First-principles data

Crystal; Space group; System; Theory; Remark; Thermopower at 600 K for a doping level of 1e+18 cm⁻³ [μV/K]; Thermopower at 600 K for a doping level of 1e+19 cm⁻³ [μV/K]; Thermopower at 600 K for a doping level of 1e+20 cm⁻³ [μV/K]; Thermopower at 600 K for a doping level of 1e+21 cm⁻³ [μV/K]
Zr3O3N2; Cm; holes; r2SCAN+SOC; -; 766; 568; 370; 171
InS; I4/mmm; holes; r2SCAN+SOC; The undoped crystal's own electrons and holes change the coefficient by 10 μV/K or more up to 10¹⁹ per cm³ at 600 K and up to 10²⁰ at 900 K, and the second set's often at heavier doping and lower temperature too. Those values, of which some even have their sign reversed, hang on the gap, and on giving electrons and holes the same relaxation time. r2SCAN usually makes a gap too narrow. HSE06 gives these bands a gap of 0.63 eV; 76; 299; 179; 75